Calculated properties

| formula | theory | remark | result |
|---|---|---|---|
| SiN$_{1.083}$ glass (2.982 g/cm3) | r2SCAN | a learned potential made the glass | static dielectric constant ε$_{0}$ 9.50 |
| amorphous Si45C23H21N11 at 2.408 g/cm³ | r2SCAN with HSE06's shift | a learned potential made the glass; this method failed a lab check: refractive index | n(633 nm) 2.616 |
| hafnium tantalum aluminum oxide glass (Hf$_{0.77}$Ta$_{0.17}$Al$_{0.06}$O$_{2.055}$) | r2SCAN with HSE06's shift | a learned potential made the glass | calculated Tauc band gap 4.97 eV; n(633 nm) 2.101 |
| amorphous Hf66La28Al6 oxynitride with 41% N | r2SCAN | a learned potential made the glass | static dielectric constant ε$_{0}$ 23.6 |
| amorphous Zr49Hf43Ge8 oxide | r2SCAN | a learned potential made the glass | static dielectric constant ε$_{0}$ 20.1 |
| Te-Ga-Se-Ge glass (30 at.% Ga, 16 at.% Se and 10 at.% Ge, balance Te) | r2SCAN+rVV10 | a learned potential made the glass | mass density (ρ) 5.198 g/cc; Young's modulus 29.1 GPa; mean coordination 3.10; mean bond distance 2.611 Å; per-atom formation energy -0.284 eV per atom |
| amorphous Si52Al37Ca11 oxide | r2SCAN | a learned potential made the glass | static dielectric constant ε$_{0}$ 6.19 |
| SiB$_{1.243}$N$_{0.459}$ glass (2.293 g/cm3) | r2SCAN+rVV10 | a learned potential made the glass | Young's modulus 156 GPa; mean coordination 4.22; mean bond distance 1.916 Å; per-atom formation energy -0.0696 eV per atom; P -2.6 GPa |